DFT (r2SCAN) gives LuSc3S4F4 [I4mm] (+2.25% biaxial strain in the (110) plane) (remark: doubtful) an average high-frequency dielectric constant of 6.956 and a n_avg (long-wavelength limit, mean over directions) of 2.637.

DFT (r2SCAN) predicts that TiSn2O6 (titanium tin oxide) [P-31m, no. 162] (with the lattice vectors of ZrSn2O6) has an average high-frequency dielectric constant of 5.644, a n_avg (long-wavelength limit, mean over directions) of 2.376 and a ne − no of 0.050.

DFT (PBEsol) gives NaBaCaAgBr6 [R3] an average high-frequency dielectric constant of 3.496, a n_avg (long-wavelength limit, mean over directions) of 1.870 and a ne − no of -0.002.

r2SCAN+D3(BJ) predicts that ordered Mg0.5Hg0.25Zn0.25Te0.5Se0.5 [Pmm2, no. 25] has an average high-frequency dielectric constant of 6.571 and a n_avg (long-wavelength limit, mean over directions) of 2.563.